Simulation summary

HSE06 run on GaP, point defect Pt_Ga, net spin 2 μB at charge +1 and 3 μB at charge 0 (remark: the spin is unsure; such values missed their lab check) finished: reorganization energy in charge state +1, from the optimized geometry of charge state 0 = 0.13 eV, Huang–Rhys factor in charge state +1, starting from the geometry of charge state 0 = 6.4, ħω_eff, charge state q = +1, along the +1/0 configuration coordinate = 17 meV, reorganization energy in charge state 0, from the optimized geometry of charge state +1 = 0.14 eV, Huang–Rhys factor in charge state 0, starting from the geometry of charge state +1 = 7.0, ħω_eff, charge state q = 0, along the +1/0 configuration coordinate = 19 meV
rev-vdW-DF2 run on the reaction Ir(C2H4)2(acac)* → Ir(C2H4)(acac)* + C2H4* on Ir(211) precovered with 7.7 O per nm², 1.82 nm² cell, acac: acetylacetonate (remark: DFT didn't follow the whole path) finished: d_TS(Ir-C), breaking bond = 2.12 angstrom, rigid-slab imaginary frequency at the first-order saddle point, given as a positive number = 131 cm^-1, q_ads(TS), net Bader charge = 0.70 e, ΔE_ZPE‡ for the forward reaction = -0.05 eV
r2SCAN molecular dynamics run on clean Ge(100)-p(2×2) buckled-dimer surface after addition of 3.1 F atoms per nm², recoil ejection of F from the surface, kick along the outward normal to the F atom, which has 1 F-Ge bond to the surface and is outermost, 1.28 nm² cell at 0 K (remark: this method missed its lab check on differences between elements' cohesive energies; from the kinematics of one elastic head-on hit from behind, so not a sputtering threshold) finished: minimum He projectile energy E_min for the threshold recoil = 8.81 eV, minimum Ne projectile energy E_min for the threshold recoil = 5.07 eV, minimum Ar projectile energy E_min for the threshold recoil = 5.80 eV, minimum Kr projectile energy E_min for the threshold recoil = 8.41 eV, minimum Xe projectile energy E_min for the threshold recoil = 11.5 eV, threshold incident electron energy E_th for knock-on ejection = 42.1 keV
DD-RSH-CAM run on Ga7AlAs8 (space group F-43m, No. 216), point defect C_Ga, an ordered alloy, on the 4a site with 4 As neighbours at a mean 2.46 Å (remark: this method missed its lab check on levels) finished: E_ZPL (hole capture, initial charge 0) = 1.14 eV, structural relaxation energy after a defect of charge 0 captures a hole = 0.12 eV, average vibrational quantum for hole capture by a center of charge 0 = 29 meV, lower bound on the Huang–Rhys factor S for hole capture in charge state 0 = 4.3, classical hole capture barrier (q = 0) = 2.10 eV, peak emission energy E_em for hole capture at charge 0 (if radiative) = 1.02 eV
r2SCAN ΔSCF on r2SCAN+rVV10 geometries run on hydroxylated monoclinic HfO2(-111), with 2.3 terminal OH, 2.3 bridging OH and 2.3 H2O per nm², surface Hf atom (bonded to 6 O, and to N of the adsorbate; 2.0 Å below the adsorbate-free surface's top heavy atom) beside intact adsorbed aniline, coverage 0.76 per nm² (remark: its lab check passed, but had no case like this; its calibration, in a metal, may not carry over; less sure for a transition metal in a compound) finished: Hf 4f7/2 binding energy (referenced to the vacuum level of the adsorbate-free surface, calibrated to one measured line) = 21.03 eV
PBEsol on r2SCAN+rVV10 geometries run on short-circuited ZrN(111)/wz-Zn0.67Mg0.33O(0001)/ZrN(111) heterostructure with each electrode terminated by its N plane, 8 cation planes thick, ordered alloy with zigzag chains of the rarer cation, rock-salt ZrN strained to fit the film, abrupt single-domain model (remark: the same calculation in r2SCAN+rVV10 missed its lab check; an electrode reconstructed; a band edge is near the Fermi level in r2SCAN+rVV10, so carriers may spill into the film; includes any change in the interface's bonding) finished: ΔΦ_B for electrons (P away from electrode − P toward electrode) = 0.57 eV
PBEsol on HSE06 geometries run on corundum (Al2O3), point defect Ru_Al, charge +1, spin 1, about C1 symmetry, nucleus: O with 3 Al at 1.86 to 2.02 Å and 1 Ru at 1.95 Å, 1.95 Å from the atom with the most spin (remark: the sign means little, as η is near 1) finished: ¹⁷O NQCC = 3.49 MHz
HSE06 run on beta-Ga2O3 (space group C2/m, No. 12), (Li_Ga–Al_Ga) defect complex, charge -1, spin 1/2, on the Ga site with 4 O at a mean 1.84 Å and the Ga site with 6 O at a mean 2.00 Å, about C1 symmetry, nucleus: Ga with 6 O at 1.92 to 2.09 Å, 2.01 Å from the atom with the most spin (remark: the isotropic part lacks core polarization) finished: gallium-69 hyperfine parameter along the principal axis of weakest coupling = -66.7 MHz, ⁶⁹Ga A-tensor eigenvalue of intermediate magnitude = -67.0 MHz, gallium-69 hyperfine parameter along the principal axis of strongest coupling = -69.6 MHz
r²SCAN run on Si3Ge (P-4m2) with a substitutional Al concentration of 1.9×10²⁰/cm³ (0.521% of Si lattice sites), ordered alloy, periodic array of neutral dopants, site beside 2 Si and 2 Ge, at the undoped r2SCAN lattice, site symmetry mm2 (remark: not checked against measurements; another form is close in energy, and other methods may prefer it) finished: strain along the c axis if the cell were allowed to relax = 0.040 %, basal-plane strain upon cell relaxation = 0.026 %, Δa/a per unit doping concentration = 1.62 Å3, calculated band gap change due to dopant-induced lattice strain alone = 0.001 eV
PBEsol ΔSCF on r2SCAN+rVV10 geometries run on low-cristobalite SiO2 (101) facet terminated by single silanols at 4.9/nm², N atom (in H3N2Ni; bonded to 2 H, N and Ni) of the adsorbed product of the step O-Ni(acac)* + N2H4 → O-Ni(NHNH2)* + Hacac (earlier: Ni(acac)2 binds at O-H and loses acac as Hacac), coverage 0.61 per nm² (remark: not checked against measurements; the product may have lower forms) finished: ΔBE(N 1s) vs. N bonded to 2 H and N in N2H4(g) = 2.01 eV
ωB97M-V/SMD//B3LYP-D4 run on TS1 for Cd–Se cleavage by HF in the CdSe cluster model Cd(OH)(H2O)2-SeH in aqueous solution, 3 further explicit waters, etchant at 1 mol/L, a path on which the metal first binds the new group; at this point: Cd-F forms finished: Cd–Se(leaving group) Wiberg bond index = 0.41, partial charge on the central Cd from IAO population analysis = 1.47 e, IAO charge q(Se) of the leaving atom = -0.78 e
RPBE//rev-vdW-DF2 run on reaction SiF* → F* + Si* on Si-terminated NbSi2(10-12) precovered with 13.7 Si per nm², 1.53 nm² cell (remark: the surface itself rearranges; the layer has a lower arrangement that the search missed) finished: barrier height from the adsorbed reactant to the transition state = 0.65 eV, activation barrier for the back reaction starting from separately adsorbed products = 0.98 eV